crystal	symmetry	lab value	method	result
Al2TiO5	Cmc21	-	DFT (r2SCAN)	main Raman peak position 847 cm^-1; area percentage of the strongest Raman peak 12; Raman efficiency dS/dΩ of the most intense line 130 ×10⁻⁹ per cm per sr; total Raman scattering efficiency S 1100 ×10⁻⁹ per cm per sr; isotropic average of the electronic dielectric tensor 3.85
Li2SrSiO4	P3_121, No. 152	-	DFT (r2SCAN)	main Raman peak position 816 cm^-1; area percentage of the strongest Raman peak 52; Raman efficiency dS/dΩ of the most intense line 34 ×10⁻⁹ per cm per sr; total Raman scattering efficiency S 66 ×10⁻⁹ per cm per sr; isotropic average of the electronic dielectric tensor 2.83
ordered Mg0.5Zn0.5S	Pna2_1, No. 33	-	DFT (r2SCAN)	main Raman peak position 116 cm^-1; area percentage of the strongest Raman peak 19; Raman efficiency dS/dΩ of the most intense line 8.3 ×10⁻⁹ per cm per sr; total Raman scattering efficiency S 44 ×10⁻⁹ per cm per sr; isotropic average of the electronic dielectric tensor 4.49
ordered Mg0.5Cd0.5Te	Pmc2_1, No. 26	-	r2SCAN+rVV10 and r2SCAN	main Raman peak position 60 cm^-1; area percentage of the strongest Raman peak 55; Raman efficiency dS/dΩ of the most intense line 250 ×10⁻⁹ per cm per sr; total Raman scattering efficiency S 450 ×10⁻⁹ per cm per sr; isotropic average of the electronic dielectric tensor 5.97
ScNbNi2Sn2	R3m, No. 160	-	DFT (r2SCAN)	main Raman peak position 226 cm^-1; area percentage of the strongest Raman peak 47; Raman efficiency dS/dΩ of the most intense line 16000 ×10⁻⁹ per cm per sr; total Raman scattering efficiency S 34000 ×10⁻⁹ per cm per sr; isotropic average of the electronic dielectric tensor 20.89
LaY3O6	C2	-	DFT (r2SCAN)	main Raman peak position 358 cm^-1; area percentage of the strongest Raman peak 15; Raman efficiency dS/dΩ of the most intense line 42 ×10⁻⁹ per cm per sr; total Raman scattering efficiency S 290 ×10⁻⁹ per cm per sr; isotropic average of the electronic dielectric tensor 3.83
BaSc2Si3O10	P2_1/m, No. 11	-	DFT (r2SCAN)	main Raman peak position 358 cm^-1; area percentage of the strongest Raman peak 8; Raman efficiency dS/dΩ of the most intense line 16 ×10⁻⁹ per cm per sr; total Raman scattering efficiency S 190 ×10⁻⁹ per cm per sr; isotropic average of the electronic dielectric tensor 3.25
CuInSiTe4	I-4	-	r2SCAN+rVV10 and r2SCAN	main Raman peak position 130 cm^-1; area percentage of the strongest Raman peak 35; Raman efficiency dS/dΩ of the most intense line 12000 ×10⁻⁹ per cm per sr; total Raman scattering efficiency S 35000 ×10⁻⁹ per cm per sr; isotropic average of the electronic dielectric tensor 9.78
MgHg2Se2S	Cmc21	-	r2SCAN+rVV10 and r2SCAN	main Raman peak position 82 cm^-1; area percentage of the strongest Raman peak 47; Raman efficiency dS/dΩ of the most intense line 1800 ×10⁻⁹ per cm per sr; total Raman scattering efficiency S 3800 ×10⁻⁹ per cm per sr; isotropic average of the electronic dielectric tensor 7.25
BaSr2MoN4	Pmn2_1, No. 31	-	DFT (r2SCAN)	main Raman peak position 369 cm^-1; area percentage of the strongest Raman peak 12; Raman efficiency dS/dΩ of the most intense line 180 ×10⁻⁹ per cm per sr; total Raman scattering efficiency S 1500 ×10⁻⁹ per cm per sr; isotropic average of the electronic dielectric tensor 5.01
YBiO3	R3c	-	DFT (r2SCAN)	main Raman peak position 156 cm^-1; area percentage of the strongest Raman peak 24; Raman efficiency dS/dΩ of the most intense line 940 ×10⁻⁹ per cm per sr; total Raman scattering efficiency S 3800 ×10⁻⁹ per cm per sr; isotropic average of the electronic dielectric tensor 4.87
α-BiTaO4	-	-	DFT (r2SCAN)	main Raman peak position 590 cm^-1; area percentage of the strongest Raman peak 21; Raman efficiency dS/dΩ of the most intense line 800 ×10⁻⁹ per cm per sr; total Raman scattering efficiency S 3800 ×10⁻⁹ per cm per sr; isotropic average of the electronic dielectric tensor 5.35
InPSe2S2	C2, No. 5	-	r2SCAN+rVV10 and r2SCAN	main Raman peak position 180 cm^-1; area percentage of the strongest Raman peak 37; Raman efficiency dS/dΩ of the most intense line 3400 ×10⁻⁹ per cm per sr; total Raman scattering efficiency S 9100 ×10⁻⁹ per cm per sr; isotropic average of the electronic dielectric tensor 5.95
CaLaAsS	R3m, No. 160	-	r2SCAN+rVV10 and r2SCAN	main Raman peak position 166 cm^-1; area percentage of the strongest Raman peak 27; Raman efficiency dS/dΩ of the most intense line 2000 ×10⁻⁹ per cm per sr; total Raman scattering efficiency S 7400 ×10⁻⁹ per cm per sr; isotropic average of the electronic dielectric tensor 8.05
Ba2MgAsP	Cmc2_1, No. 36	-	r2SCAN+rVV10 and r2SCAN	main Raman peak position 85 cm^-1; area percentage of the strongest Raman peak 36; Raman efficiency dS/dΩ of the most intense line 1200 ×10⁻⁹ per cm per sr; total Raman scattering efficiency S 3300 ×10⁻⁹ per cm per sr; isotropic average of the electronic dielectric tensor 7.78
MgCd2O3	Cc	-	DFT (r2SCAN)	main Raman peak position 191 cm^-1; area percentage of the strongest Raman peak 16; Raman efficiency dS/dΩ of the most intense line 40 ×10⁻⁹ per cm per sr; total Raman scattering efficiency S 250 ×10⁻⁹ per cm per sr; isotropic average of the electronic dielectric tensor 4.46
BaSrMg2F8	I-4	-	DFT (r2SCAN)	main Raman peak position 450 cm^-1; area percentage of the strongest Raman peak 16; Raman efficiency dS/dΩ of the most intense line 2.9 ×10⁻⁹ per cm per sr; total Raman scattering efficiency S 18 ×10⁻⁹ per cm per sr; isotropic average of the electronic dielectric tensor 2.08
ZrP2S6	P4_2/m, No. 84	-	DFT (r2SCAN)	main Raman peak position 387 cm^-1; area percentage of the strongest Raman peak 31; Raman efficiency dS/dΩ of the most intense line 1600 ×10⁻⁹ per cm per sr; total Raman scattering efficiency S 5100 ×10⁻⁹ per cm per sr; isotropic average of the electronic dielectric tensor 5.64
Heusler ScNi2Sn	Fm-3m	-	DFT (r2SCAN)	main Raman peak position 94 cm^-1
AgCO2	P2_1/c, No. 14	-	DFT (r2SCAN)	main Raman peak position 1408 cm^-1; area percentage of the strongest Raman peak 16; Raman efficiency dS/dΩ of the most intense line 150 ×10⁻⁹ per cm per sr; total Raman scattering efficiency S 910 ×10⁻⁹ per cm per sr; isotropic average of the electronic dielectric tensor 3.81
Ag2HgSiSeS3	Cm, No. 8	-	DFT (r2SCAN)	main Raman peak position 187 cm^-1; area percentage of the strongest Raman peak 17; Raman efficiency dS/dΩ of the most intense line 1700 ×10⁻⁹ per cm per sr; total Raman scattering efficiency S 9800 ×10⁻⁹ per cm per sr; isotropic average of the electronic dielectric tensor 7.26
In2Ti2O7	C2/m, No. 12	-	DFT (r2SCAN)	main Raman peak position 306 cm^-1; area percentage of the strongest Raman peak 19; Raman efficiency dS/dΩ of the most intense line 120 ×10⁻⁹ per cm per sr; total Raman scattering efficiency S 620 ×10⁻⁹ per cm per sr; isotropic average of the electronic dielectric tensor 4.18
SrBiO2(NO3)	Cm	-	DFT (r2SCAN)	main Raman peak position 57 cm^-1; area percentage of the strongest Raman peak 17; Raman efficiency dS/dΩ of the most intense line 250 ×10⁻⁹ per cm per sr; total Raman scattering efficiency S 1500 ×10⁻⁹ per cm per sr; isotropic average of the electronic dielectric tensor 3.43
CaF2-type PtAl2	-	-	DFT (r2SCAN)	main Raman peak position 298 cm^-1
ZnIn2GeO6	R3, No. 146	-	DFT (r2SCAN)	main Raman peak position 213 cm^-1; area percentage of the strongest Raman peak 20; Raman efficiency dS/dΩ of the most intense line 46 ×10⁻⁹ per cm per sr; total Raman scattering efficiency S 230 ×10⁻⁹ per cm per sr; isotropic average of the electronic dielectric tensor 4.30
epsilon-GaTe	-	GaTe (C2/m): electronic permittivity 6.2	r2SCAN+rVV10 and r2SCAN	main Raman peak position 103 cm^-1; area percentage of the strongest Raman peak 93; Raman efficiency dS/dΩ of the most intense line 10000 ×10⁻⁹ per cm per sr; total Raman scattering efficiency S 11000 ×10⁻⁹ per cm per sr; isotropic average of the electronic dielectric tensor 8.55
TiO2-B	-	TiO2 (rutile, P42/mnm): electronic permittivity 7.33 (low temperature)	DFT (r2SCAN)	main Raman peak position 126 cm^-1; area percentage of the strongest Raman peak 14; Raman efficiency dS/dΩ of the most intense line 790 ×10⁻⁹ per cm per sr; total Raman scattering efficiency S 5700 ×10⁻⁹ per cm per sr; isotropic average of the electronic dielectric tensor 5.53
Ba(OH)I·4H2O	P-1, No. 2	-	r2SCAN+rVV10 and r2SCAN	main Raman peak position 2965 cm^-1; area percentage of the strongest Raman peak 10; Raman efficiency dS/dΩ of the most intense line 55 ×10⁻⁹ per cm per sr; total Raman scattering efficiency S 530 ×10⁻⁹ per cm per sr; isotropic average of the electronic dielectric tensor 2.69
YSiF7	P21	-	DFT (r2SCAN)	main Raman peak position 470 cm^-1; area percentage of the strongest Raman peak 14; Raman efficiency dS/dΩ of the most intense line 5.9 ×10⁻⁹ per cm per sr; total Raman scattering efficiency S 44 ×10⁻⁹ per cm per sr; isotropic average of the electronic dielectric tensor 2.10
Sc2GeO5	C2/c, No. 15	-	DFT (r2SCAN)	main Raman peak position 836 cm^-1; area percentage of the strongest Raman peak 9; Raman efficiency dS/dΩ of the most intense line 37 ×10⁻⁹ per cm per sr; total Raman scattering efficiency S 410 ×10⁻⁹ per cm per sr; isotropic average of the electronic dielectric tensor 3.67
beta-TeO3	-	-	DFT (r2SCAN)	main Raman peak position 334 cm^-1; area percentage of the strongest Raman peak 96; Raman efficiency dS/dΩ of the most intense line 1200 ×10⁻⁹ per cm per sr; total Raman scattering efficiency S 1300 ×10⁻⁹ per cm per sr; isotropic average of the electronic dielectric tensor 4.54
AlB2-type HfB2	P6/mmm, No. 191	-	DFT (r2SCAN)	main Raman peak position 813 cm^-1